Computed values

optB88-vdW//rev-vdW-DF2 run on the reaction MoH2Cp2* → MoHCp2* + H* on Mo(110) precovered with 11.4 NH per nm², 1.75 nm² cell (remark: the same calculation in rev-vdW-DF2 missed its lab check on clean surfaces' barriers; it may split as it lands) finished: activation barrier from the adsorbed reactant = 1.87 eV
r2SCAN+rVV10//rev-vdW-DF2 run on the reaction CH3CH2CHCH2* → CH3CHCHCH2* + H* on Ru(10-15) (remark: the same calculation in rev-vdW-DF2 missed its lab check) finished: activation barrier from the adsorbed reactant = 0.21 eV, energy of the transition state relative to the gas-phase reactant = -2.14 eV
optB88-vdW//rev-vdW-DF2 run on the reaction cyclo[C(CH2CH3)(SiCl2)CHCHCHCH]* → (EtCp)* + SiCl2* on Ni/Si-terminated NiSi(111) (remark: the same calculation in rev-vdW-DF2 missed its lab check; a lower path, on which other bonds change too, may exist; a much lower path may exist) finished: activation barrier from the adsorbed reactant = 1.63 eV
optB88-vdW//rev-vdW-DF2 run on reaction Ir(EtCp)(cod)* → Ir(cod)* + (EtCp)* on Ir(111) precovered with 0.6 (EtCp) per nm², 1.61 nm² cell, cod: 1,5-cyclooctadiene (remark: the same calculation in rev-vdW-DF2 missed its lab check on clean surfaces' barriers; a lower path, on which other bonds change too, may exist; the saddle is mainly another motion than the bond's breaking) finished: activation barrier from the adsorbed reactant = 1.17 eV
r2SCAN+rVV10//rev-vdW-DF2 run on CH3NCCH2(a) → CH3N(a) + CH2C(a), NiAl(110), Al/Ni termination (remark: the same calculation in rev-vdW-DF2 missed its lab check) finished: activation barrier from the adsorbed reactant = 1.20 eV, energy of the transition state relative to the gas-phase reactant = -1.01 eV
r2SCAN+rVV10//rev-vdW-DF2 run on the reaction AlH2(CH3)* → AlH(CH3)* + H* on Al-terminated Al3Ti(110) (remark: the same calculation in rev-vdW-DF2 missed its lab check) finished: activation barrier from the adsorbed reactant = 0.43 eV, energy of the transition state relative to the gas-phase reactant = -1.78 eV
r2SCAN+rVV10//rev-vdW-DF2 run on CHC(ads) → CH(ads) + C(ads) on mixed-terminated (Co/Si) CoSi(100) (remark: the same calculation in rev-vdW-DF2 missed its lab check; the slab's lower magnetic state isn't used) finished: activation barrier from the adsorbed reactant = 1.49 eV
RPBE//rev-vdW-DF2 run on reaction Cu(CF3C(O)CC(CF3)O)(cod)* → Cu(cod)* + CF3C(O)CC(CF3)O* on Al-terminated θ-CuAl2(001), cod: 1,5-cyclooctadiene (remark: the barrier may be far too high, as the path may not begin at the reactant's lowest pose; the top lies below the separated reactants or products) finished: activation barrier from the adsorbed reactant = -0.09 eV
rev-vdW-DF2 run on scission of SiHCl3* into SiCl3* and H* on the (011) face of IrSi terminated by Si (axes b < a < c) (remark: this method missed its lab check) finished: activation barrier from the adsorbed reactant = 0.04 eV, energy of the transition state relative to the gas-phase reactant = -0.43 eV
RPBE//rev-vdW-DF2 run on cleavage of hydrogen from surface-bound CH2CHCHCH, with CHCHCHCH and H both staying adsorbed, on tetragonal MoSi2(112) terminated by silicon (remark: the surface itself rearranges) finished: activation barrier from the adsorbed reactant = 1.63 eV
r2SCAN+rVV10//rev-vdW-DF2 run on formation of MoCl2* and N* from MoNCl2* on the Mo/N-terminated β-Mo2N(001) slab (remark: the same calculation in rev-vdW-DF2 missed its lab check; the saddle has no imaginary mode on a rigid slab; an earlier saddle may be higher) finished: activation barrier from the adsorbed reactant = 1.31 eV
rev-vdW-DF2 run on surface reaction Cp_ad → cyclo[CCHCHCHCH]_ad + H_ad on IrAl(110) terminated by Al and Ir (remark: this method missed its lab check) finished: activation barrier from the adsorbed reactant = 0.91 eV
optB88-vdW//rev-vdW-DF2 run on elementary step CH3CH2OH* + * → CH3CHOH* + H* on W(110) (remark: the same calculation in rev-vdW-DF2 missed its lab check) finished: activation barrier from the adsorbed reactant = 0.76 eV, energy of the transition state relative to the gas-phase reactant = -0.25 eV
rev-vdW-DF2 run on the reaction CH3C(C)CH2* → CH3C(C)CH* + H* on Al-terminated γ-TiAl(110) (remark: this method missed its lab check) finished: activation barrier from the adsorbed reactant = 0.65 eV
optB88-vdW//rev-vdW-DF2 run on reaction Rh(cyclo[CH2CHCHCHCHCH])(EtCp)* → Rh(EtCp)* + cyclo[CH2CHCHCHCHCH]* on Rh(111) (remark: the same calculation in rev-vdW-DF2 missed its lab check; an earlier saddle may be higher) finished: activation barrier from the adsorbed reactant = 0.58 eV
r2SCAN+rVV10//rev-vdW-DF2 run on AlClF* → AlCl* + F* on Al/Rh-terminated RhAl(110) (remark: the same calculation in rev-vdW-DF2 missed its lab check) finished: activation barrier from the adsorbed reactant = 0.97 eV